DFT results

low-density non-crystalline InGaZnO4 (mass density 5.24 g/cm³), Ga atom (bonded to 4 O; 3.67 Å from the defect) at an O vacancy holding one H (charge -1; as H on metal; the missing O was bonded to 1 Ga and 2 Zn; nearest metals Zn at 1.3 Å, Zn at 1.6 Å, Ga at 1.7 Å, In at 3.1 Å and Zn at 3.5 Å) | DFT-r2SCAN (remark: not checked against measurements; a learned potential made the glass; metals trap two of the electrons, and in HSE06 such forms are almost never as stable as charge +1; without the cell's charged background, about 0.2 eV higher per unit of positive charge; with the core hole its sign may differ) | initial-state Ga 1s core-level binding energy shift relative to the Ga average in the defect-free film -0.16 eV | defect-induced initial-state shift in the Ga 1s binding energy of the same atom 0.07 eV